Simulation summary

Formula, Case, Method, Remark, Result
V_O–H complex near the a-HfO2/a-Al2O3 interface, at a depth of 1.9 Å in amorphous HfO2 from interface 1, TASK, one site in one model; the passivant doesn't stay bonded at the defect; a nearby site is lower; a lower state of another sort isn't counted; includes a wider rearrangement of the stack; the same calculation in HSE06 missed its lab check, transition level above valence band of amorphous HfO2 (+3/+1) 2.19 eV
an O vacancy with added NH near the interface of amorphous HfO2 on amorphous SiO2, 5.5 Å into the amorphous SiO2 from interface 1, r²SCAN, one site in one model; the same calculation in HSE06 missed its lab check, transition level above valence band of amorphous HfO2 (+1/0) 0.13 eV